Computed values

DFT-HSE06 run on Cs2MnSnTe4 (Fddd) finished: calculated least direct gap = 1.67 eV, calculated band gap with spin-orbit coupling = 1.58 eV
DFT-HSE06 run on InTiF5 (Immm) finished: calculated least direct gap = 3.03 eV, calculated band gap with spin-orbit coupling = 2.38 eV
DFT-HSE06 run on AgHg5O6 (P-1) finished: calculated least direct gap = 1.53 eV, calculated band gap with spin-orbit coupling = 1.37 eV
DFT-HSE06 run on Cu6CrO8 (Pm-3) finished: calculated least direct gap = 2.51 eV
DFT-HSE06 run on SrMg2Br6 (P-31m) finished: calculated least direct gap = 5.48 eV, calculated band gap with spin-orbit coupling = 5.35 eV, calculated least direct gap with spin-orbit coupling = 5.35 eV
DFT-HSE06 run on cubic double perovskite Cs2AgFeBr6 finished: calculated least direct gap = 1.65 eV
DFT-HSE06 run on Na3Np3HfS8 (R-3m) finished: calculated least direct gap = 1.10 eV
DFT-HSE06 run on SrAgSCl (R-3m) finished: calculated least direct gap = 2.82 eV, calculated band gap with spin-orbit coupling = 2.79 eV
DFT-HSE06 run on Na3MnV2Se6 (C2/m) finished: calculated least direct gap = 0.59 eV
DFT-HSE06 run on CsTaSBr4 (C2) finished: calculated least direct gap = 3.24 eV, calculated band gap with spin-orbit coupling = 3.01 eV, calculated least direct gap with spin-orbit coupling = 3.18 eV
DFT-HSE06 run on Ba2PbIrO6 (C2/m) finished: calculated least direct gap = 0.92 eV
DFT-HSE06 run on cesium tungstate (C2/m) finished: calculated least direct gap = 6.37 eV, calculated band gap with spin-orbit coupling = 6.31 eV, calculated least direct gap with spin-orbit coupling = 6.36 eV
DFT-HSE06 run on K2LiNbO4 (C2/m) finished: calculated least direct gap = 5.80 eV, calculated band gap with spin-orbit coupling = 5.80 eV
DFT-HSE06 run on Sr(XeF2)3(PF6)2 (C2/m) finished: calculated least direct gap = 5.04 eV, calculated band gap with spin-orbit coupling = 4.79 eV, calculated least direct gap with spin-orbit coupling = 4.81 eV
DFT-HSE06 run on C7HClKNO4 (P2_1/c) finished: calculated least direct gap = 2.47 eV, calculated band gap with spin-orbit coupling = 2.47 eV
DFT-r2SCAN run on Na2GeOsO6 (P1) finished: calculated least direct gap = 0.64 eV, calculated band gap with spin-orbit coupling = 0.47 eV
DFT-HSE06 run on LaPdSb (F-43m) finished: calculated least direct gap = 1.35 eV, calculated band gap with spin-orbit coupling = 0.49 eV, calculated least direct gap with spin-orbit coupling = 1.12 eV
DFT-HSE06 run on NaCaMn2(HPO4)2(PO4) (C2/c) finished: calculated least direct gap = 5.35 eV
DFT-HSE06 run on Li3MnPtO6 (C2) finished: calculated least direct gap = 0.72 eV
DFT-HSE06 run on Cs2Rb2CdAs2 (R-3m) finished: calculated least direct gap = 1.39 eV, calculated band gap with spin-orbit coupling = 1.13 eV
DFT-HSE06 run on C22H38N2O6S2 (P-1) finished: calculated least direct gap = 4.10 eV, calculated band gap with spin-orbit coupling = 4.04 eV
DFT-HSE06 run on C7H6O2 (P21/c) finished: calculated least direct gap = 3.92 eV, calculated band gap with spin-orbit coupling = 3.89 eV
DFT-HSE06 run on CoPdCl4 (C2/c) finished: calculated least direct gap = 2.83 eV
DFT-HSE06 run on RaNi4O8 (R-3m) finished: calculated least direct gap = 1.58 eV, calculated band gap with spin-orbit coupling = 1.56 eV
DFT-HSE06 run on C9H9CuNO2S (P-1) finished: calculated least direct gap = 2.71 eV
DFT-HSE06 run on ternary skutterudite Co2Ge3Se3 finished: calculated least direct gap = 1.28 eV, calculated band gap with spin-orbit coupling = 1.14 eV
DFT-HSE06 run on K2Y2NpSe6 (C2/m) finished: calculated least direct gap = 2.59 eV
DFT-HSE06 run on CsPuSnSe3 (P21/m) finished: calculated least direct gap = 1.44 eV
r2SCAN+rVV10 run on C4H10N10O8P2Zn3 (C2/c) finished: calculated least direct gap = 4.41 eV
DFT-HSE06 run on HgCrNpO6 (C2/c) finished: calculated least direct gap = 2.10 eV
DFT-HSE06 run on RbGaZrCl6 (P-31c) finished: calculated least direct gap = 3.66 eV, calculated band gap with spin-orbit coupling = 3.59 eV
DFT-HSE06 run on Ce3CoAlS7 (P6_3) finished: calculated least direct gap = 1.97 eV